Calculated properties

Compound; Space group; System; Functional; Remark; Result; expt.
Cu2O; Pn-3m; +2% biaxial strain in the (110) plane; DFT (PBEsol); without LO-TO splitting; highest phonon wavenumber at q = 0 (without LO–TO splitting) 654 cm-1; unstrained Cu2O (Pn-3m): highest zone-centre phonon 79 meV (Γ4- (Γ15-) mode)
Au5Sn; R32; +0.75% uniaxial strain along [0001]; r2SCAN+D3(BJ)-ATM+SOC; -; electronic density of states near the Fermi level (within about 0.2 eV) 0.258 states/eV per atom; -